Crystal  Symmetry  Functional  Remark  Formation energy [eV per atom]  experimental value
V5NiSi2  No. 115  HSE06  doubtful: it includes the strain energy of another functional's geometry  -0.50  -
NiPdIn2  No. 25  HSE06  doubtful: it includes the strain energy of another functional's geometry  -0.45  -
Sr2ErPt4Si3  No. 115  PBEsol  -  -0.94  -
SrCaPt2O6  No. 12  optB88-vdW  doubtful: it includes the strain energy of another functional's geometry  -1.92  -
InAl2NSb2  No. 8  OFR2  doubtful: it includes the strain energy of another functional's geometry  -0.27  -
Co2CuAl  P4/mmm  r2SCAN  doubtful: it includes the strain energy of another functional's geometry  -0.11  -
MoCo3Si5  No. 119  LDA  -  -0.53  -
ordered In0.5Ga0.5S  No. 156  PBEsol+D3(BJ)  doubtful: it includes the strain energy of another functional's geometry  -0.63  -
SnGe2S4Te2  No. 8  HSE06  doubtful: it includes the strain energy of another functional's geometry  -0.11  -
BaCaY4O8  F-43m  HSE06  -  -3.50  -
CaPdAgPb2  No. 119  r2SCAN  -  -0.27  -
magnesium sesquicarbide  No. 12  BLYP  -  -0.09  Mg2C3 (Pnnm): formation enthalpy = 79.5 kJ/mol (298 K)
YPt2Sn  No. 194  rMS-RPBEl  -  -1.06  -
Sb2SSe2  No. 164  rev-vdW-DF2  -  -0.31  -
Nb6MoRu  No. 47  HSE06  doubtful: it includes the strain energy of another functional's geometry  -0.22  -
In4Al3Sb4As3  No. 44  HSE06  doubtful: it includes the strain energy of another functional's geometry  -0.30  -
LiRhSi2  No. 129  HSE06  -  -0.49  -
HfCrIr6  No. 123  SevenNet-l3i5 (machine-learned potential)  -  -0.46  -
Li3BiSe4  No. 121  r2SCAN  -  -0.82  -
SnZn6S7  No. 160  WC  doubtful: it includes the strain energy of another functional's geometry  -0.70  -
Ca3W2N6  No. 139  r2SCAN  -  -1.13  -
MoPt3Co2  No. 187  r2SCAN  -  -0.07  -
Hf5C4O  No. 166  HSE06  -  -1.37  -
CrB-type YGe  No. 63  MACE-MPA-0 (machine-learned potential)  -  -0.91  -